Simulation summary

When Mn4Ta2GeSi (space group #123) (same cell size and shape as V2Mn4GeSi) is calculated with BEEF-vdW, the density of states N(E) averaged over approximately E_F ± 0.2 eV is 0.883 states/eV per atom.